Computed values

crystal, space group, theory, result, observed
kyawthuite (BiSbO4), -, r2SCANh, electronic part of the relative permittivity (εel) 4.67; minimum optical phonon frequency at q = 0 60 cm^-1; ω_max(Γ) with LO–TO splitting 800 cm^-1, -
cubic lanthanum scandium oxide (La3Sc5O12), "Ia-3d, no. 230", HSE06+D3, electronic part of the relative permittivity (εel) 3.86; minimum optical phonon frequency at q = 0 82 cm^-1; ω_max(Γ) with LO–TO splitting 743 cm^-1, -
rhombohedral zinc indium gallium oxide (ZnInGaO4), "R3m, no. 160", r²SCAN, electronic part of the relative permittivity (εel) 4.09; minimum optical phonon frequency at q = 0 90 cm^-1; ω_max(Γ) with LO–TO splitting 660 cm^-1; mean polar phonon frequency 309 cm^-1, ZnInGaO4 (phase not stated): electronic permittivity = 3.6
columbite-type V2ZnO6, -, r2SCAN+U, "electronic part of the relative permittivity (εel) 6.54; lowest optic-mode frequency ω_opt,min 68 cm^-1; ω_max(Γ) with LO–TO splitting 931 cm^-1; maximum principal refractive index n_max 2.67; maximum principal value of the vanadium Born effective charge tensor 6.81 e", -